First-principles data

When the Pt(111)/wz-Al0.67Sc0.33N(0001)/Pt(111) heterostructure under short-circuit conditions (8 cation planes thick, ordered alloy with zigzag chains of the rarer cation, fcc Pt strained to fit the film, abrupt single-domain model, polarized from bottom to top, with one N moved from the film's outermost layer into the electrode at the top interface, one per 55 Å², neutral cell, planes counted from the interface that the polarization points away from) is calculated with r2SCAN+rVV10 (remark: not checked against measurements), the out-of-plane polar cation-anion offset in cation plane 1 is 0.41 Å, the out-of-plane polar cation-anion offset in cation plane 2 is 0.48 Å, the out-of-plane polar cation-anion offset in cation plane 3 is 0.48 Å, the out-of-plane polar cation-anion offset in cation plane 4 is 0.48 Å, the out-of-plane polar cation-anion offset in cation plane 5 is 0.48 Å and the out-of-plane polar cation-anion offset in cation plane 6 is 0.48 Å.
We ran DFT-PBEsol on the band of the free N-H stretch of hydrogen-bonded NH2 bonded to Mo (one mode per cell) at the reacting site after the step O-MoOCl3* + NH3 → O-MoOCl2(NH2)* + HCl (earlier: MoOCl4 binds at O-H and loses Cl as HCl) on α-cristobalite SiO2(101) surface with 4.9 single silanol groups per nm² (1.6 nm² per periodic cell) (remark: not checked against measurements; the product may have lower forms) and found that its infrared intensity (per cell, field normal to the surface) is 22 km/mol.
We ran r2SCAN-D4//ωB97X-D3(BJ) on the gas-phase dissociative ionization e⁻ + Fe(cod) → Fe + cod⁺ + 2 e⁻ (cod: 1,5-cyclooctadiene) (remark: not checked against measurements) and found that its thermochemical threshold energy at 0 K is 10.15 eV.
We ran binary-encounter-Bethe (BEB) theory on G0W0 levels//ωB97X-D3(BJ) on gaseous TiCp(OH)2 (name: (cyclopentadienyl)dihydroxotitanium) (remark: not checked against measurements) and found that its total electron-impact ionization cross section at 8 eV is 0.0609 Å², its total electron-impact ionization cross section at 10 eV is 0.426 Å², its total electron-impact ionization cross section at 12 eV is 1.33 Å², its total electron-impact ionization cross section at 15 eV is 3.49 Å², its total electron-impact ionization cross section at 20 eV is 7.62 Å² and its total electron-impact ionization cross section at 30 eV is 13.6 Å².
We ran HSE06 ΔSCF on r2SCAN geometries on Sc on Hf's site next to a vacancy of O in monoclinic HfO2 [P21/c] (charge +1, on the O site with 3 Hf at 2.04 to 2.14 Å, atom: Sc with 6 O at 2.05 to 2.24 Å, part of the defect) (remark: such values missed their lab check, which had only other elements) and found that its core-level Sc 2p binding-energy shift (relative to Sc on Hf's site at charge -1) is 0.54 eV.
We ran DFT-r2SCAN on an O atom (bonded to 4 Zn; 2.74 Å from the defect) at interstitial H (charge -1; as a hydroxyl; nearest metals Zn at 2.4 Å, Zn at 2.4 Å, Zn at 2.4 Å, Zn at 2.7 Å and Ga at 2.9 Å) in amorphous Ga-Zn mixed oxide with a molar Ga-to-Zn ratio of 1:2 (remark: such values missed their lab check; a learned potential made the glass; it may ionize in a larger cell; metals trap two of the electrons, and in HSE06 such forms are almost never as stable as charge +1; includes a lasting rearrangement of the glass) and found that its quadrupole coupling C_Q of ¹⁷O is 4.57 MHz and its field-gradient asymmetry η is 0.29.
When an In atom (neighbours O at 2.09, 2.17, 2.19 and 2.22 Å; H at 1.74 Å; nearest metal In at 3.27 Å; 1.74 Å from the defect) at interstitial H (charge -1; as H on metal; nearest metals In at 1.7 Å, In at 2.0 Å, In at 3.1 Å, In at 3.5 Å and Ga at 3.7 Å) in non-crystalline In–Ga–Zn oxide with [In]:[Ga]:[Zn] = 10:1:1 is calculated with DFT-r2SCAN (remark: not checked against measurements; a learned potential made the glass; usually not the lowest form at this charge; without the cell's charged background, about 0.2 eV higher per unit of positive charge; with the core hole its sign may differ), the initial-state In 1s binding-energy shift (relative to its element's mean in the defect-free film) is 0.10 eV and the initial-state In 1s binding-energy shift (relative to the same atom without the defect) is -0.66 eV.
We ran r2SCAN+rVV10 on the reaction Br* + H* → HBr (ligand's removal by adsorbed hydrogen; following HBr → Br* + H*) on bare Ta(110) (1.23 nm² cell) (remark: not checked against measurements) and found that its reaction energy (to the separated products) is 4.16 eV.
We ran DFT-HSE06 on titanium-site palladium in rutile titania [P4_2/mnm] (charge +1, spin 1/2, about C1 symmetry, nucleus: O with 3 Ti at 1.92 to 2.03 Å, 2.74 Å from the atom with the most spin, mean of 2 alike) (remark: a lower, rearranged state exists) and found that its principal ¹⁷O hyperfine value (smallest in size) is -0.66 MHz, its principal ¹⁷O hyperfine value (middle in size) is -0.93 MHz, its principal ¹⁷O hyperfine value (largest in size) is -15.8 MHz and its core-polarization part of the isotropic ¹⁷O hyperfine coupling is 4.09 MHz.
When a Ga atom (neighbours O at 1.85, 1.87 and 1.91 Å; H at 1.54 Å; nearest metal Ga at 3.02 Å; 1.54 Å from the defect) at interstitial H (charge -1; as H on metal; nearest metals Ga at 1.5 Å, Ga at 2.2 Å, Ga at 2.7 Å, Ga at 2.8 Å and Ga at 2.9 Å) in Ga2O3 (amorphous) is calculated with DFT-r2SCAN (remark: such values missed their lab check; a learned potential made the glass; usually not the lowest form at this charge), the quadrupole coupling C_Q of ⁷¹Ga is 23.4 MHz and the field-gradient asymmetry η is 0.82.
When a C atom (bonded to 2 H, C and Zn; one of 2 alike) of intact adsorbed ZnEt2 on a-InGaZnO4 functionalized with OH at 6.9 groups/nm² (adsorbed at a surface density of 0.43 × 10¹⁴ per cm²) is calculated with r2SCAN on r2SCAN+rVV10 geometries (remark: one small patch, and a learned potential made the glass; the surface is metastable, as it has a lower form), the Bader charge of C (ground state) is -0.32 e, the Bader charge of C (with the core hole, counting its charge) is -1.11 e, the adsorbate's gain of Bader electrons with the core hole (which overstates the charge transfer) is 0.12 and the range of the initial-state C 1s shifts over the like atoms (highest less lowest) is 0.09 eV.
We ran DFT (LDA) on a bilayer of boron phosphide on WSSe (Se-W-S from the bottom) midway between AbA Bc and AbA Ca stacking (stacking listed bottom to top, anions in uppercase, layers strained to a common in-plane lattice constant) (remark: not checked against measurements) and found that its energy relative to AbA Bc stacking is 29.46 meV per unit cell, its interlayer spacing between the facing atomic planes is 3.390 Å and its electrostatic potential step (vacuum above minus below) is -526.5 mV.
We ran ωB97X-D3(BJ) on the oxidative addition (OA) saddle point of the gas-phase reaction RhCl(PF3) + SiHCl3 → RhH(SiCl3)Cl(PF3) (on the triplet potential energy surface, elementary step 2 of 2) and found that its Si-H distance (bond that the reaction breaks) is 3.46 Å, its Si-H Mayer bond order (bond that the reaction breaks) is 0.00, its Rh-Si distance (bond that the reaction forms) is 2.26 Å, its Rh-Si Mayer bond order (bond that the reaction forms) is 1.05, its Rh-H distance (bond that the reaction forms) is 1.67 Å and its Rh-H Mayer bond order (bond that the reaction forms) is 0.83.
When the reaction O-H* + Co(iPr-amd)2 → O-Co(iPr-amd)* + HiPr-amd (first ligand exchange; iPr-amd = N,N'-diisopropylacetamidinato) on OH-terminated α-Al2O3(0001) with a bridging-OH coverage of 15.3 per nm² (in-plane supercell area 1.37 nm²) is calculated with ωB97M-V//r2SCAN+rVV10 (remark: r2SCAN+rVV10 missed its lab check on barriers; crowded by its periodic images), the activation barrier (from the adsorbed state) is 0.48 eV, the transition-state energy (relative to the separated reactants) is -0.99 eV and the reverse barrier (from the adsorbed products) is 0.45 eV.
When polar orthorhombic (Pca21) Hf0.5Zr0.5O2 with Sn on 6.25% of the cation sites ((001) film at -2% biaxial strain, one quasi-random Hf15Zr15Sn2O64 cell, uniform polarization reversal through the tetragonal structure) is calculated with r2SCAN+rVV10 (remark: this method missed its lab check; real films switch at far lower fields), the intrinsic coercive field from the path's steepest slope (forward) is 15.1 MV/cm and the intrinsic coercive field from the path's steepest slope (backward) is 16.7 MV/cm.
When an intermediate formed when PtF6 undergoes gas-phase ligand exchange with SiH2I2 to yield PtF5I and SiH2FI (triplet, whose only reacting bonds are the old Pt-F and the new Si-F) is calculated with PW6B95-D3(BJ)//ωB97X-D3(BJ) (remark: not checked against measurements; strong spin-orbit coupling is left out), the enthalpy at 298 K relative to the separated reactants is -301.5 kJ/mol.
When CH3 on Ru(0001) precovered with C6H10 (2,3-dimethylbutadiene) at 1.3 per nm² (1.59 nm² cell, dmbd: 2,3-dimethylbutadiene) is calculated with optB88-vdW//rev-vdW-DF2 (remark: the same calculation in rev-vdW-DF2 missed its lab check on clean surfaces), the adsorption energy (negative if bound) is -2.20 eV.
When Pt on Ge's site in α-quartz GeO2 [P3121] is calculated with DFT-HSE06, the distance from the Pt atom to its nearest neighbour, O (charge +4) is 1.86 Å, the displacement of the Pt atom from the lattice site (charge +4) is 1.90 Å, the distance from the Pt atom to its nearest neighbour, O (charge +3) is 1.82 Å, the displacement of the Pt atom from the lattice site (charge +3) is 1.18 Å, the distance from the Pt atom to its nearest neighbour, O (charge +2) is 1.89 Å and the displacement of the Pt atom from the lattice site (charge +2) is 1.14 Å.
We ran PBEsol on HSE06 geometries on zirconium-site yttrium paired with hafnium-site titanium in ordered Hf0.5Zr0.5O2 [Pc] (polar orthorhombic phase, Hf and Zr in alternate (001) planes, charge 0, spin 1/2, about C1 symmetry, nucleus: O with 2 Hf at 2.02 to 2.19 Å and 1 Zr at 2.16 Å, 4.96 Å from the atom with the most spin) (remark: a lower, rearranged state exists) and found that its isotropic ¹⁷O hyperfine coupling a is -3.31 MHz, its axial ¹⁷O hyperfine coupling b (A∥ = a + 2b) is -6.29 MHz, its quadrupole coupling eQVzz/h of ¹⁷O is 1.51 MHz and its net spin on the atom (in its Voronoi cell) is 0.039 electrons.
When the initial complex formed between WBr2F3 and HF in the gas phase before protolytic cleavage to WBrF4 and HBr (doublet state) is calculated with ωB97M-V//ωB97X-D3(BJ) (remark: not checked against measurements; strong spin-orbit coupling is left out), the enthalpy at 298 K relative to the separated reactants is -47.9 kJ/mol.
When interstitial Ir in amorphous Zr2Al2O7 (charge state q = 0, lowest-energy site per supercell, averaged over supercells) is calculated with HSE06 on r2SCAN geometries (remark: not checked against measurements; a learned potential made the glass), the solution energy (against a free Ir atom) is -2.40 eV.
When CO2* → CO* + O* on Ir(211) precovered with 5.5 O/nm² (slab cell with a surface area of 1.09 nm²) is calculated with RPBE//rev-vdW-DF2 (remark: the reactant is unbound in this method, so this means little), the activation barrier from the adsorbed reactant is 1.39 eV.
When yttrium-site zirconium paired with oxygen-site fluorine in cubic yttrium(III) oxide [Ia-3] (charge 0, on the Y site with 6 O at 2.25 to 2.33 Å, atom: Zr with 5 O at 2.07 to 2.41 Å, part of the defect) is calculated with r2SCAN ΔSCF (remark: such values missed their lab check, which had only other elements), the core-level Zr 3d binding-energy shift (relative to Zr on Y's site at charge +1) is -2.00 eV, the initial-state part of the Zr 3d shift (relative to Zr on Y's site at charge +1) is -1.34 eV and the final-state (screening) part of the Zr 3d shift (relative to Zr on Y's site at charge +1) is -0.66 eV.
We ran TASK on r2SCAN geometries on BAs (F-43m) with Te on 1.56% of the As sites (5.7×10²⁰ cm⁻³) (periodic array of neutral dopants, at the undoped r2SCAN lattice, no spin-orbit coupling) (remark: the same calculation in HSE06 missed its lab check) and found that its optical effective mass (undoped host with as many electrons in rigid bands) is 0.312 m_e and its unscreened plasma energy (undoped host with as many electrons in rigid bands) is 1.59 eV.
We ran DFT-r2SCAN on an In-site vacancy near the interface of Al2O3 atop In-terminated InP(001) (0.2 Å into the InP from interface 1, the upper cation-terminated (001) face of InP against Al2O3, at a site bonded to 3 O + 2 P, Fermi level at the VBM of InP, against tetragonal In) (remark: one site in one model; not converged with the cell's size; not checked against measurements) and found that its formation energy (charge -3) is 5.92 eV.
When (111) cleavage through a layer of substitutional Pb on Rh sites in metallic rhodium (Rh) [Fm-3m] (4.0 Pb atoms/nm² (1 per 4 primitive surface cells), charge-neutral supercell, cleaved between atomic layers 2.19 Å apart) is calculated with RPBE on rescaled r2SCAN geometries (remark: not checked against measurements; may be of another magnetic state), the change in the rigid work of separation per Pb atom (from the pure crystal's) is -1.39 eV, the peak traction (in rigid separation, estimated at r2SCAN's peak opening) is 23.2 GPa and the relative change in the peak traction (from the pure crystal's, estimated at r2SCAN's peak opening) is -22.2 %.
We ran DFT-r2SCAN on threefold-coordinated Si with back bonds to one Ge, one O and one Si near the interface of HfO2/SiO2 on Si-strained Si0.75Ge0.25(001) (0.6 Å into the Si0.75Ge0.25 from interface 1, the upper (001) face of Si0.75Ge0.25 against SiO2, total charge 0, reaction: Si• + H2O → Si-OH + H) (remark: one path at one site in one model; the released atom ends up bonded, not free; an end point may not be fully relaxed; the path dips below its start; the products have a lower arrangement; only H's modes are counted; not checked against measurements) and found that its zero-point correction to the forward barrier (with hydrogen) is -0.219 eV, its zero-point correction to the forward barrier (with deuterium) is -0.155 eV, its zero-point correction to the reverse barrier (with hydrogen) is -0.057 eV, its zero-point correction to the reverse barrier (with deuterium) is -0.041 eV, its zero-point correction to the reaction energy (with hydrogen) is -0.162 eV and its zero-point correction to the reaction energy (with deuterium) is -0.114 eV.
When the reaction cyclo[CCHCHCHCH]* → CHCHCHCHC* on Pt(111) is calculated with optB88-vdW//rev-vdW-DF2 (remark: the same calculation in rev-vdW-DF2 missed its lab check), the activation barrier from the adsorbed reactant is 1.23 eV.
We ran DFT-HSE06 on the hydrogen interstitial paired with gallium-site calcium in α-gallium(III) nitride (charge +1, spin 1/2, about C1 symmetry, nucleus: Ga with 4 N at 1.93 to 1.95 Å, 4.69 Å from the atom with the most spin) (remark: the sign means little, as η is near 1) and found that its quadrupole coupling eQVzz/h of ⁶⁹Ga is -6.01 MHz and its field-gradient asymmetry η is 0.99.
When the aqueous cleavage of the Si-O bond of Si(CH3)2-O in the ring Si(CH3)2O(SiH2O) (a cluster model of a low-k organosilicate) by acid hydrolysis with H3O⁺ (microsolvated by 3 extra waters, 1 mol/L etchant, associative route) is calculated with ωB97M-V/C-PCM//B3LYP-D4 (remark: this method missed its lab check; probably too high, as the hydronium must stay beside the bond), the Gibbs energy barrier at 25 °C (largest rise from the reactants or any minimum reached first) is 51.9 kJ/mol and the log10 of the Eyring rate per bond in s⁻¹ (25 °C, 1 mol/L of etchant) is 3.7.
When the band of the antisymmetric deformation of CH3 bonded to N (mixed with the umbrella of CH3 bonded to N; the higher in wavenumber of 2 such; 2 modes per cell) at the reacting site after the step SiMe3(NMe2) → SiMe3* + NMe2* on pristine m-ZrO2(-111) surface (1.3 nm² per periodic cell) is calculated with rev-vdW-DF2 (remark: not checked against measurements; the product may have lower forms), the infrared intensity (per cell, field normal to the surface) is 5.3 km/mol.
When CH3 adsorbed on the Al-terminated RuAl(100) surface pre-covered by 22.3 Ru nm⁻² (slab cell with a surface area of 1.07 nm²) is calculated with optB88-vdW//rev-vdW-DF2 (remark: the same calculation in rev-vdW-DF2 missed its lab check on clean surfaces; the surface itself rearranges; the layer rearranges into a lower form than its reference; the layer is metastable), the adsorption energy (negative if bound) is -2.76 eV and the change in adsorption energy from the clean surface (positive if weaker) is -0.38 eV.